According to PBE0@PBE, a 2D sheet of HfSn₃Se₆S₂ (biaxially strained in plane by +0.75%) has an electron affinity of 5.4 eV.